Computed values

Formula	Case	Theory	Remark	Result
bare molybdenum(110)	reaction C5H14NSi* → CH2* + C4H12NSi* at a full inhibitor layer of (dimethylamino)trimethylsilane (bound by SiMe3(NMe2) → SiC5H14N* + ½ H2; 2.0 per nm²), in-plane cell area 1.54 nm²	r²SCAN+rVV10	-	Bader charge of the reacting Mo atom at the transition state 0.22 e; Bader charge of the reacting Si atom at the transition state 2.48 e; Bader charge of the reacting C atom at the transition state -1.08 e; Bader charge of the reacting N atom at the transition state -1.44 e
Si0.5Ge0.5(100)-(2×1), with one Cl on each dimer atom	reaction GeCl4 → GeCl3* + Cl* (opening one of the surface's Si-Ge bonds), 1.22 nm² cell	r²SCAN+rVV10	one random arrangement of the alloy	length of the new Ge-Ge bond in the product 2.52 angstrom; r(Cl–Si) for the bond formed, product structure 2.07 angstrom
bare tungsten(110)	tetrakis(tert-butoxo)hafnium adsorbed on a full inhibitor layer of butanethiol (bound by BuSH → C4H9S* + ½ H2; 6.1 per nm²), supercell area 1.48 nm², p_gas = 10 Pa	transition-state theory on rev-vdW-DF2//r²SCAN+rVV10	not checked against measurements; with estimated vibrations	lg θ_eq for molecular adsorption at 250 °C, with no reactions considered -12.6
pristine TiN(100)	reaction MoO2(acac)2 → C10H13MoO6* + H* (by C-H scission, on the surface's metal atoms; MoO2(acac)2 = bis(acetylacetonato)dioxomolybdenum) at a full inhibitor layer of aniline (bound by aniline → C6H6N* + ½ H2; 4.5 per nm²), less one molecule per cell,, in-plane cell area 1.78 nm²	rev-vdW-DF2//r²SCAN+rVV10	not checked against measurements; other bonds change too	reaction energy before product desorption, relative to the separated reactants 0.03 eV